Calculated properties

With DFT (r2SCAN), we obtain for indium substituting for aluminum near the interface of amorphous Al2O3 on amorphous InGaZn4O7 (0.3 Å deep in the a-Al2O3 layer measured from interface 2, bonded to 4 O) (remark: one site in one model; shallow levels aren't counted) a stable charge state across the a-InGaZn4O7 band gap of 0.00 e.
With DFT (r2SCAN), we obtain for interstitial In near the a-HfO2/a-InGaZn4O7 interface (6.0 Å into the amorphous HfO2 from interface 1, bonded to 6 O at charge +3, bonded to 1 Hf + 3 O at charge +1) (remark: one site in one model; shallow levels aren't counted) a stable charge state across the a-InGaZn4O7 band gap of 3 e.